Simulation summary

C32H20Cl4F6N4NiS2 in P-1 by r²SCAN+rVV10 => per-atom electron population of the occupied N(2p) states 3.6, centroid of the occupied N 2p PDOS (E_VBM = 0) -2.69 eV, per-atom electron population of the occupied H(1s) states 0.7, centroid of the occupied H 1s PDOS (E_VBM = 0) -6.27 eV, per-atom electron population of the occupied Ni(3d) states 8.6, centroid of the occupied Ni 3d PDOS (E_VBM = 0) -1.11 eV
WPt8 in I4/mmm by r2SCAN meta-GGA => K_0 281 GPa
skutterudite Sn3Ir2S3 in R-3 by r²SCAN shifted to the HSE06 gap => ordinary index n_o at 589 nm (E ⊥ c) 4.06, refractive index for 589 nm light polarised parallel to the c-axis 4.17
Zr6Co2Rh in Immm by r2SCAN meta-GGA => volume 19 Å^3/atom
HfS2 in R-3m by r²SCAN+rVV10 => band gap pressure coefficient -164 meV/GPa, theoretical volume deformation potential of the band gap a_V 4.73 eV, theoretical slope of the minimum direct gap vs. ln(V/V_0) 1.89 eV, K 28.8 GPa; vs measured: HfS2 (P-3m1): bulk modulus 31.9 GPa
Zn2InAl2 in I4/mmm by r2SCAN meta-GGA => closest Zn–Zn contact distance 2.42 Å, NN Zn–Al separation 2.60 Å, NN Zn–In separation 3.06 Å
Ge3As2Te6 in R-3m by r²SCAN+rVV10 => band gap pressure coefficient -69.3 meV/GPa, theoretical volume deformation potential of the band gap a_V 2.68 eV, theoretical slope of the minimum direct gap vs. ln(V/V_0) 5.54 eV, K 38.7 GPa
Ba2RhO3F in P4/nmm by HSE06 hybrid DFT => theoretical E_g 1.6 eV
Mg2B in R-3m by r2SCAN meta-GGA => per-atom electron population of the occupied B(2p) states 3.0, centre of gravity of the occupied B 2p states with respect to the Fermi energy -4.16 eV
Sr2BiAmO6 in P21/c by r2SCAN meta-GGA => theoretical E_g 1.0 eV
SnHPO4 in P21/c by r²SCAN+rVV10 => per-atom electron population of the occupied P(3p) states 1.1, centroid of the occupied P 3p PDOS (E_VBM = 0) -6.42 eV, per-atom electron population of the occupied O(2p) states 5.0, centroid of the occupied O 2p PDOS (E_VBM = 0) -4.21 eV
HfZrNi in Ima2 by r2SCAN meta-GGA => enthalpy of formation -0.3 eV/atom